| Formula | Symmetry | System | Method | Hole effective mass (harmonic mean over directions) [m_0] | E_strain [meV per atom] | Direction-averaged in-plane stress σip (positive for tension) [GPa] |
|---|---|---|---|---|---|---|
| Pb5STe4 | I4/mmm | ε_biax = +1.5% in the (001) plane | DFT (r2SCAN) | 0.143 | 5.454 | 1.695 |